Calculated properties

P on Si's site with added H near the SiO2/Si(001) interface, model 3, 7.7 Å from interface 1 on the Si side by DFT (r2SCAN) (remark: one site in one model; a metastable level in HSE06; the passivant doesn't stay bonded at the defect; its depth differs with its charge; the same calculation in HSE06 missed its lab check) => defect level (+2/+1) above EV of silicon 0.14 eV
V_Si near the interface of HfO2 over SiO2 on Si(110), 6.5 Å into the Si from interface 4, the lower (110) face of Si against SiO2, at a site bonded to 4 Si by DFT (r2SCAN) (remark: one site in one model; a nearby site is lower; a lower state of another sort isn't counted; the same calculation in HSE06 missed its lab check) => defect level (0/-1) above EV of silicon 0.45 eV, defect level (-1/-2) above EV of silicon 0.69 eV
Si monovacancy near the interface between Si4O5N2 and Si(001), 1.0 Å from interface 1 on the Si side by hybrid DFT (HSE06) (remark: one site in one model; one charge is only metastable; a nearby site is lower; a lower state of another sort isn't counted; this method missed its lab check) => defect level (0/-1) above EV of silicon 1.36 eV, defect level (-1/-2) above EV of silicon 1.44 eV
a Si vacancy with added 3 H near the interface of Si2N2O on Si(001), 3.5 Å into the Si from interface 1 by hybrid DFT (HSE06) (remark: one site in one model; one charge is only metastable; includes a wider rearrangement of the stack; an unsure charge correction; this method missed its lab check) => defect level (0/-1) above EV of silicon 1.32 eV
interstitial H near the interfaces of ZrO2 over SiO2 on Si(001), 1.3 Å into the amorphous SiO2 from interface 1, the upper (001) face of Si against SiO2, bonded to 1 O at charge +1, bonded to 1 Si at charge -1 by TASK (remark: one site in one model; its rebonding leaves an atom further out short of a bond; not converged with the cell's size; its depth differs with its charge; the same calculation in HSE06 missed its lab check) => defect level (0/-1) above EV of silicon 0.40 eV
V_N + H near the Si3N4/Si(001) interface, 3.7 Å from interface 1 on the amorphous Si3N4 side by HISS (remark: one site in one model; a metastable level in HSE06; the passivant doesn't stay bonded at the defect; its depth differs with its charge; the same calculation in HSE06 missed its lab check) => defect level (+2/+1) above EV of silicon 0.51 eV
complex of one oxygen vacancy and 2 hydrogen atoms near the interface of HfO2 on Si(001), d = 1.1 Å from interface 1 (upper Si(001)/a-HfO2 interface) into amorphous HfO2 by DFT (r2SCAN) (remark: one site in one model; the same calculation in HSE06 missed its lab check) => defect level (+2/0) above EV of silicon 0.66 eV
an O vacancy near the interface of Hf0.5Zr0.5O2/SiO2 on Si(001), 0.1 Å into the amorphous Hf0.5Zr0.5O2 from interface 2, the first interface of SiO2 with Hf0.5Zr0.5O2 by DFT (r2SCAN) (remark: one site in one model; the glass itself may hold the carrier; the defect moves or rebonds away from this site; includes a wider rearrangement of the stack; a lower structure may be missing; the same calculation in HSE06 missed its lab check) => defect level (+2/0) above EV of silicon 0.75 eV